Crystal, Space group, Case, Functional, Remark, Result
cubic diamond (C), -, "aluminum-aluminum pair (Al_C–Al_C), charge +1, spin 1/2, about Cs symmetry, nucleus: C with 4 C at 1.50 to 1.56 Å, 1.5 Å from the atom with the most spin", HSE06, -, "carbon-13 contact hyperfine coupling -12.4 MHz; dipolar part of the ¹³C hyperfine interaction, (A∥ − A_iso)/2 1.75 MHz; ∫(ρ↑ − ρ↓) dV over the atom's Voronoi cell 0.003 electrons; net s-electron spin within the atom's projector augmented-wave sphere -0.002 electrons; spin-up minus spin-down p occupation in the atom's PAW sphere -0.001 electrons"
gaseous Co(Me-amd)Cl, -, "Me-amd: N,N'-dimethylacetamidinate", ωB97X-D3(BJ), -, dipole moment μ 6.40 D
gaseous Cu(Me-amd)2, -, "name: bis(N,N'-dimethylacetamidinato)copper", G0W0@ωB97X-D3(BJ)//ωB97X-D3(BJ), not checked against measurements, "binding energy of occupied level 25, counted from the highest, with levels of like energy grouped 13.8 eV; binding energy of occupied level 26, counted from the highest, with levels of like energy grouped 14.1 eV; binding energy of occupied level 27, counted from the highest, with levels of like energy grouped 14.4 eV; binding energy of occupied level 28, counted from the highest, with levels of like energy grouped 14.4 eV; binding energy of occupied level 29, counted from the highest, with levels of like energy grouped 15.3 eV; binding energy of occupied level 30, counted from the highest, with levels of like energy grouped 15.3 eV"
m-HfO₂, -, "lanthanum-copper pair (La_Hf–Cuᵢ), net spin 0 μB at charge +2 and 1 μB at charge +1, in a metastable form at charge +1", HISS, such values missed their lab check, vertical emission energy for radiative electron capture at charge state +2 4.08 eV; vertical photoionisation energy for electron release from charge state +1 6.44 eV
RuSi, #221, "gold diffusion via vacancies, on Si's site, paired with a vacancy of Si, rich limits set by the pure elements or spontaneous vacancies, ignoring other compounds", RPBE on r2SCAN geometries, the same calculation in r2SCAN missed its lab check; may not be converged with the cell's size; diffusion in real samples may be far faster, activation energy for diffusion including vacancy formation in the ruthenium-rich limit 2.00 eV; activation energy for diffusion including vacancy formation in the silicon-rich limit 2.47 eV
C on Ga's site with added H near the interface of SiO2 on the polar faces of GaN, -, "3.7 Å into the GaN from interface 1, the Ga face, (0001), of GaN against SiO2", HSE06, one site in one model; shallow levels aren't counted; the passivant doesn't stay bonded at the defect, charge state with minimum formation energy at the GaN VBM 2 e; charge state with the lowest formation energy for EF at the CBM of GaN 0.00 e
COOH adsorbed on the (211) face of iridium after preadsorption of 1.6 C5H4CH3 groups per nm², -, 1.82 nm² cell, optB88-vdW//rev-vdW-DF2, the same calculation in rev-vdW-DF2 missed its lab check on clean surfaces; the clean surface's cell may differ in width, shift in adsorption energy vs. the clean surface (positive if weaker) -0.03 eV
wurtzite GaN, P63mc, "Cd on Ga's site next to S on N's site, charge +1, spin 1/2, about C1 symmetry, nucleus: N with 3 Ga at 1.90 to 1.92 Å and 1 Cd at 2.10 Å, 3.63 Å from the atom with the most spin", PBEsol on HSE06 geometries, -, a_iso(¹⁴N) 1.65 MHz; ¹⁴N anisotropic hyperfine constant b (A∥ = a + 2b) 3.41 MHz; CQ(¹⁴N) -0.85 MHz; ∫(ρ↑ − ρ↓) dV over the atom's Voronoi cell 0.067 electrons
AuAl2, Fm-3m, "free-standing 1.49 nm diameter [110] nanowire, 41 atoms per repeat, as Al27Au14", PBEsol on rescaled r2SCAN geometries, this method missed its lab check on elements' work functions; partly reconstructed from the ideal cut, work function Φ 4.26 eV
gas-phase proton-transfer reaction SiBr₂(NH₂)₂ + NH₃ → SiBr(NH₂)₃ + HBr, -, -, ωB97X-D3(BJ), -, "ΔSr(T = 298 K, P = 1 bar) -2.4 J/(mol K); reaction zero-point energy change ΔE_ZPE -8.1 kJ mol⁻¹"
Si₀.₅Ge₀.₅(100)-2×1 with one H saturating the dangling bond of each dimer atom, -, "etch step (*GeH)(*Si)2Si(OH) + H2O(g) + H2O(g) → (*GeH)(*Si)Si(OH)2 + *SiH + H2O(g) (H2O breaking the Si-Si back bond, with a second H2O as the proton's relay), at the Si that starts bonded to O at 1.66, Si at 2.35, Si at 2.36 and Ge at 2.47 Å, whose 2.36 Å bond breaks, 1.22 nm² cell", transition-state theory on HSE06-D3(BJ)//r2SCAN+rVV10 with a ωB97M-V cluster correction, r2SCAN+rVV10 missed its lab check on barriers; one random arrangement of the alloy, decadic logarithm of the barrier-crossing rate constant in s⁻¹ from the adsorbed state at 25 °C -15.2; decadic logarithm of the barrier-crossing rate constant in s⁻¹ from the adsorbed state at 250 °C -4.1; decadic logarithm of the barrier-crossing rate constant in s⁻¹ from the adsorbed state at 600 °C 1.8
wurtzite InN, -, "vanadium atom occupying an indium lattice site, charge +2, no free-carrier scattering, 1e20 defects/cm³", HSE06 (partly with r2SCAN force constants) + T-matrix and Boltzmann transport, "the same calculation in r2SCAN missed its lab check on dopants that give free carriers; the change in the bonds probably reaches beyond the atoms calculated; from a small supercell, whose images affect the defect strongly", average mass-only phonon-defect scattering rate at 0.5 THz 0.0054 ns⁻¹; average mass-only phonon-defect scattering rate at 1 THz 0.084 ns⁻¹; average mass-only phonon-defect scattering rate at 1.5 THz 0.41 ns⁻¹; average mass-only phonon-defect scattering rate at 2 THz 1.3 ns⁻¹; average mass-only phonon-defect scattering rate at 3 THz 12 ns⁻¹; average mass-only phonon-defect scattering rate at 4 THz 33 ns⁻¹
wurtzite AlN, P63mc, "S on N's site next to a vacancy of Al, charge -1, spin 1/2, about C1 symmetry, nucleus: N with 3 Al at 1.87 to 1.89 Å, with the most spin", PBEsol on HSE06 geometries, -, a_iso(¹⁴N) 21.0 MHz; ¹⁴N anisotropic hyperfine constant b (A∥ = a + 2b) 30.2 MHz; CQ(¹⁴N) 4.19 MHz; ∫(ρ↑ − ρ↓) dV over the atom's Voronoi cell 0.663 electrons
amorphous-phase LaAlO₃, -, "one Kr atom, at one cell's bottleneck, in a ring of 5 Al and 5 O atoms, centred 1.62 Å from the nearest atom of the undisturbed glass, closest contact Kr to O 2.56 Å", r2SCAN on r2SCAN+rVV10 geometries, not checked against measurements; a learned potential made the glass; bonds of the glass change; a lower path may be missing, "activation energy for permeation, from the gas phase to the top of the easiest path through the glass 4.83 eV"
molybdenite (MoS₂), #194, "nitrogen-tungsten pair (N_S–W_Mo), 2H polytype, at the measured lattice, charge 0, Cs symmetry, local vibrational mode: the 3rd highest of 3", r2SCAN, -, isotopic shift in harmonic frequency on replacing the defect's ¹⁴N with ¹⁵N -17.4 1/cm
hydroxylated (101) face of α-cristobalite SiO₂ with 4.9 OH nm⁻² present as single silanols, -, "gain peak (mostly the scissor of NH2 bonded to N) in the infrared difference spectrum (after less before, reacting groups only, field normal to the surface, 20 cm-1 line width) of the step O-MoCl4* + N2H4 → O-MoCl3(NHNH2)* + HCl (earlier: MoCl5 binds at O-H and loses Cl as HCl), 1.6 nm² cell", r2SCAN+rVV10, not checked against measurements; the product may have lower forms, "IR intensity gain per cell, expressed as a single line of equal peak height 6.6 km/mol"